HSE06 run on AgAl3Ti2 (P3m1), (11-20) surface, slab thickness = 5.8 Å finished: DOS near EF (about ±0.2 eV) = 0.497 states/eV per atom
PBEsol run on L10 NiPt (P4/mmm), Nb substituting for Ni, 1 in 16 finished: substitution energy E_sub = -2.10 eV
MGGAC run on AsGa3NSb (Cm), (010) surface, slab thickness = 7.6 Å finished: electron affinity (EA) = 3.64 eV
PET-MAD-S 1.6 (machine-learned potential) run on Pb5SSe5 (C2/m) finished: θD from elastic constants = 167.1 K
LDA run on Sc6CrTe2 (P-62m) finished: DOS near EF (about ±0.4 eV) = 0.832 states/eV per atom
HSE06 run on Cu2Pt (I41/amd), (001) surface, slab thickness = 16.7 Å finished: calculated energy gap = 0.00 eV
vdW-DF2 run on AsGaIn4P4 (I-4m2), (100) surface, slab thickness = 4.1 Å finished: calculated minimum direct band gap = 1.136 eV
HSE06 run on Na2PRb (Pmmn) finished: V/N = 30.0 Å3/atom
optPBE-vdW run on TaSn4Se10 (P-3m1), Nb substituting for Sn (site 2 of 2), 1 in 12 finished: DOS near EF (about ±0.4 eV) = 0.234 states/eV per atom
r2SCAN run on Al3BNP3 (Cm), (010) surface, slab thickness = 7.0 Å finished: surface energy γ = 0.62 J/m^2
PET-OMat-S (machine-learned potential) run on CaCuGe2Pt (I-4m2), neutral Pt antisite on the Ge site, 25-atom cell, chemical potentials of the pure elements finished: formation enthalpy = 0.03 eV
PBEsol run on AlB4Ti3 (Pmmm), neutral B antisite on the Al site, cell size N_atoms = 32 finished: DOS near EF (about ±0.4 eV) = 0.426 states/eV per atom
HSE06 run on CaCl6SbTl (P312), (11-20) surface, slab thickness = 10.5 Å finished: surface energy γ = 0.15 J/m^2
HSE06 run on tetragonal zircon bismuth vanadate (I41/amd), Al-for-vanadium substitution, substituted fraction x = 1/6 finished: calculated largest spacing between adjacent energy levels near the Fermi level = 3.187 eV, calculated energy separation between the highest filled and lowest empty states = 0.000 eV
SevenNet-l3i5 (machine-learned potential) run on CoCN2 (P63/mmc), neutral Co vacancy, 32-atom cell, from the pure elements finished: formation enthalpy = -0.54 eV
PBEsol run on Hf3Se8Te2Ti2, Sb-for-Se substitution (site 1 of 8) in a sheet, substituted fraction x = 1/16 finished: substitution energy E_sub = 1.99 eV
r2SCAN run on GeSi11Sn2 (Cm), neutral vacant Si site (site 3 of 11), cell size N_atoms = 42 finished: calculated energy separation between the highest filled and lowest empty states = 0.000 eV
vdW-DF-C09 run on BaCoO5Ta (C2/c), (010) surface, slab thickness = 9.5 Å finished: ionization energy = 4.57 eV
HSE06 run on MoTi5 (P-1), neutral vacant Mo site, cell size N_atoms = 36 finished: DOS near EF (about ±0.4 eV) = 0.813 states/eV per atom
r2SCAN run on Hf7NbRh2Zn2 (Cm), dopants close together finished: minimum Nb–Nb separation = 2.887 angstrom
HISS run on Nb4AlC3 (P63/mmc) finished: DOS near EF (about ±0.4 eV) = 0.253 states/eV per atom
LDA run on Ba2H2Te (I4/mmm), (101) surface, slab thickness = 12.4 Å finished: ionization energy = 2.96 eV
PBEsol run on CGa2Ti6 (Fm-3m), Zn-for-Ga substitution, substituted fraction x = 1/8 finished: cell parameter a = 8.102 angstrom, average bond length at the dopant site (12 nearest neighbors) = 2.870 angstrom, ΔV_atom/V_atom = -0.001 %
SevenNet-0 (machine-learned potential) run on GeIrMg (P-62m) finished: E_f = -0.48 eV atom⁻¹